Formula & Space group & Functional & Shear modulus of elasticity [GPa] & Elastic modulus (E) [GPa] \\
\hline
LiCoMn₃O₈ & P2₁3 & r2SCAN+U & 77 & 194 \\
hexagonal Pt$_{3}$Sc$_{3}$SiP$_{2}$ & P-62m, no. 189 & r2SCAN & 70 & 185 \\
orthorhombic Ir$_{2}$RuMn$_{3}$Si$_{3}$ & Amm2, no. 38 & r2SCAN & 90 & 233 \\
trigonal Co$_{2}$Fe & P-3m1, no. 164 & r2SCAN & 116 & 292 \\